First-principles data

We ran hybrid DFT (HSE06) on cubic ZrFeRuSn in F-43m, #216 and found that its calculated E<sub>g</sub> is 0.00 eV.